Simulation summary

At the optB88-vdW//r2SCAN+rVV10 level, the reaction MoCl5 → MoCl4* + Cl* at a full inhibitor layer of (dimethylamino)trimethylsilane (bound by SiMe3(NMe2) → SiC3H9* + C2H6N*; 1.1 per nm²), less one molecule per cell, on O-precovered Ru(0001) (θ = 0.25 ML, hcp hollows, 2×2 structure) (1.76 nm² supercell) (remark: not checked against measurements; an unconfirmed saddle; other bonds change too) shows a transition-state energy (relative to the separated reactants) of -3.54 eV, an activation barrier (from the adsorbed state) of 0.43 eV and a shift of the transition-state energy by the inhibitor (inhibited less uninhibited surface, each at its best site) of -0.05 eV.
According to r2SCAN+rVV10, the reaction Mo(CO)6 → Mo(CO)6* (between the inhibitors) at a full inhibitor layer of (dimethylamino)dimethyl(octyl)silane (bound by SiMe2(nOct)(NMe2) → SiC11H26N* + CH3*; 1.3 per nm²) on bare W(110) slab (1.48 nm² supercell) (remark: not checked against measurements; the inhibitors move aside, over an unknown barrier; the top may be a constrained point on the way into the layer) has a transition-state energy (relative to the separated reactants) of -0.15 eV and an activation barrier (from the adsorbed state) of 0.52 eV.